Calculated properties

orthorhombic GeO2 (germanium dioxide) (Pnma) | EV93 | calculated smallest direct gap 3.641 eV [expt.: GeO2 (rutile, P42/mnm): optical gap = 5.35 eV (direct-allowed transition)]
tetragonal CNZr4 (I4_1md), (110) surface plane, 5.4 Å thin film | optB88-vdW (remark: doubtful: it includes the strain energy of another functional's geometry) | surface energy 2.30 J/m2
Na5InS4 (P21/m), Sn substituting for In, 1 in 4 | hybrid DFT (HSE06) | calculated widest gap near the Fermi level 1.859 eV | calculated gap between filled and empty levels 0.628 eV | net spin moment of the cell 1 μB | largest spin moment on one atom 0.208 μB
tetragonal Ta5W4Zn (P4/mmm), (101) surface plane, 6.3 Å thin film | HISS (remark: doubtful: it includes the strain energy of another functional's geometry) | surface energy 3.75 J/m2
rhombohedral praseodymium aluminate | DFT (PBEsol) | largest spin moment on one atom 1.899 μB
Ga2Te5 (I4/m), Pb substituting for Ga, 1 in 16 | SCAN+rVV10 (remark: doubtful: it includes the strain energy of another functional's geometry) | substitution energy 0.96 eV
triclinic F12MnTa2 (P-1), nanosheet, 2-layer slab | rVV10 | electron affinity 4.59 eV
tetragonal KO4Rb2Tc (I-4), (100) surface plane, 9.5 Å thin film | hybrid DFT (HSE06) | electron affinity 2.22 eV
Hf3CuC (Cmcm) | PET-OMAD-S (machine-learned potential) | bulk modulus 138 GPa
monoclinic Cd2MgSe6Zn3 (Cm), Zn_Cd[0] (site 1 of 2), simulation box of 36 atoms | RS-DDH | calculated widest gap near the Fermi level 2.381 eV | calculated gap between filled and empty levels 2.381 eV
RhAsS (Pmn21), (100) surface, 9.1 Å film | DFT (r2SCAN) | mean distance to the nearest neighbour 2.289 Å | distance between the film's outermost nuclei 7.508 Å | shortest distance between two atoms 2.228 Å
rock-salt gallium telluride (Fm-3m), Si_Ga, 1 in every 27 substituted | DFT (r2SCAN) | substitution energy 1.07 eV
CsBi2F7 (Cmmm), (100) surface, 7.3 Å film | DFT (PBEsol) | ionization potential 6.58 eV
monoclinic Al3Ni2Ru2Ti (Cm), Mo_Ti, 1 in every 4 substituted | hybrid DFT (HSE06) | density of states within about 0.4 eV of the Fermi level 0.333 states/eV per atom
tetragonal MoTa2 (P4/mmm) | DFT (r2SCAN) | bulk modulus 225 GPa
trigonal Mo2S8WZr (P3m1) | hybrid DFT (HSE06) | density of states within about 0.4 eV of the Fermi level 0.098 states/eV per atom
Sr2ZnPBi (Cmc21), (110) surface, 8.5 Å film | DFT (LDA) (remark: doubtful: it includes the strain energy of another functional's geometry) | surface energy 0.77 J/m2
orthorhombic MgNa2Se4Si (Fmm2) | DFT (PBEsol) | lattice constant a 8.042 Å | lattice constant b 8.045 Å | lattice constant c 13.48 Å | density 3.154 g/cm³ | mean distance to the nearest neighbour 2.463 Å | mean distance from Mg to its 4 nearest neighbours 2.611 Å
triclinic Cu8S11Se4Sn4TeZn4 (P1) | hybrid DFT (HSE06) | lattice constant a 7.880 Å | lattice constant b 10.39 Å | lattice constant c 10.40 Å
orthorhombic CaFHO (Pmn2_1), (100) surface plane, 8.8 Å thin film | r²SCAN+rVV10 | electron affinity 1.03 eV
WCo5Al4 (P4/mmm), (110) surface, 5.9 Å film | hybrid DFT (HSE06) (remark: doubtful: it includes the strain energy of another functional's geometry) | surface energy 2.80 J/m2
tetragonal AgPtSc (P4/nmm) | DFT (PBEsol) | density of states within about 0.4 eV of the Fermi level 0.507 states/eV per atom
Ga8TeSe6S (P3m1), neutral Se vacancy (site 2 of 6), 48-atom cell, from the pure elements | rVV10 | formation energy 2.72 eV
orthorhombic La2Pt3Si4Sn (C222) | AM05 | density of states within about 0.4 eV of the Fermi level 0.299 states/eV per atom
orthorhombic K2P3 (Fddd), Sr_K (8-fold site), 1 in every 16 substituted | DD-r²SCANH (remark: doubtful) | calculated widest gap near the Fermi level 0.923 eV | calculated gap between filled and empty levels 0.923 eV | net spin moment of the cell 1 μB
trigonal Cl6InRbSn (P312), (11-20) surface plane, 7.0 Å thin film | MS1 | ionization potential 6.97 eV
Pd8PtSn2, (001) thin film, ca. 12 Å thick, in the ordered crystal's own setting, outermost Pd sites occupied by Au | DFT (r2SCAN) (remark: doubtful) | density of states within about 0.2 eV of the Fermi level 0.556 states/eV per atom
L21 AlNi2V, Hg_Al, 1 in every 8 substituted | DFT (LDA) | density of states within about 0.4 eV of the Fermi level 1.044 states/eV per atom
tetragonal Nb4O5 (P4_2/nmc), Ti_Nb, 1 in every 16 substituted | hybrid DFT (HSE06) | density of states within about 0.4 eV of the Fermi level 0.160 states/eV per atom
Y2Ni4Ga3Si (P-4m2), neutral Ni-on-Ga antisite (4-fold site), 30-atom cell | HSEsol | density of states within about 0.4 eV of the Fermi level 0.492 states/eV per atom
C2NZr6, (101) thin film, t_film ≈ 10 Å, surface ∥ parent {301}_tet, B replacing the outermost C | DFT (PBEsol) | work function 3.51 eV
Cu4ZrSnS6 (Cm) | PET-MAD-S 1.6 (machine-learned potential) | shear modulus (Hill average) 19.96 GPa | Young's modulus (Hill average) 54.97 GPa | highest zone-centre vibration of the computed cell 377.0 cm⁻¹ | Poisson's ratio (Hill average) 0.377 | longitudinal speed of sound in a polycrystal 4.697 km/s | transverse speed of sound in a polycrystal 2.088 km/s